Simulation summary

Q: What does hybrid DFT (HSE06) give for Ta2Co in I4/mcm?
A: The calculated band gap is 0.0 eV.
In the lab, it shows a band gap of 0 eV (C16, a metal, no gap).

Task: estimate the hybrid DFT (HSE06) result for Ge₂Si₃ in Imma (biaxially strained by -1% in the (010) plane).
Answer: calculated band gap 0.9 eV

Q: What does hybrid DFT (HSE06) give for Cd₂HgSTe₄Zn₂ in P1 (P1 atomic arrangement with 56% mixed pairs)?
A: The calculated band gap is 1.4 eV.

Task: estimate the hybrid DFT (HSE06) result for tin oxalate in C2/c (biaxially strained by -1.5% in the (001) plane).
Answer: calculated band gap 3.7 eV

Q: What does DD-RSH-CAM give for LaYGeN2O2 in P3m1?
A: The calculated band gap is 3.3 eV.

Q: What does HSE12 give for CH₃Cl in Cmc2₁?
A: The calculated band gap is 7.6 eV.

Q: What does r2SCANh give for H₆IrLa in R-3m (fixed LaCrH₆ cell)?
A: The calculated band gap is 3.5 eV.

Task: estimate the MN15 result for ClSeY in Pmmn.
Answer: calculated band gap 4.6 eV